With r2SCAN+rVV10, we obtain for orthorhombic NiBeMg5O8 in Immm, orthorhombic an enthalpy of formation of -2.53 eV per atom. Calculations on triclinic BiPb2SbTe5 in P1, triclinic with r2SCAN meta-GGA yield an enthalpy of formation of -0.28 eV per atom. With r2SCAN meta-GGA, we obtain for tetragonal ZnAuAgSiTe4 in I-4, tetragonal an enthalpy of formation of -0.17 eV per atom. Calculations on tetragonal Al2Ag2Sr in P4/nmm, tetragonal with PET-MAD-S 1.6 (machine-learned potential) yield an enthalpy of formation of -0.26 eV per atom. Calculations on tetragonal TaPb2ScO6 in I4/m, tetragonal with HSE06 hybrid DFT yield an enthalpy of formation of -2.41 eV per atom. With WC, we obtain for monoclinic Sn5Ag2 in C2/m, monoclinic (remark: doubtful: it includes the strain energy of another functional's geometry) an enthalpy of formation of 0.03 eV per atom. With optPBE-vdW, we obtain for RbKMg2BiSb in Aem2 an enthalpy of formation of -0.59 eV per atom. With rVV10, we obtain for orthorhombic WNb2TiSe8 in Pmm2, orthorhombic an enthalpy of formation of -0.74 eV per atom. Calculations on monoclinic GaAu6Ag2Sb in C2, monoclinic with OFR2 (remark: doubtful: it includes the strain energy of another functional's geometry) yield an enthalpy of formation of -0.01 eV per atom. With TPSS, we obtain for trigonal Zn2MgO3 in P-3m1, trigonal (remark: doubtful: it includes the strain energy of another functional's geometry) an enthalpy of formation of -1.85 eV per atom. With r2SCAN+D3(BJ), we obtain for Hf2SnSSe5 in P3m1 an enthalpy of formation of -1.24 eV per atom. With r2SCAN+SOC, we obtain for orthorhombic Hg4Ca2Ba in Immm, orthorhombic (remark: doubtful: it includes the strain energy of another functional's geometry) an enthalpy of formation of -0.64 eV per atom.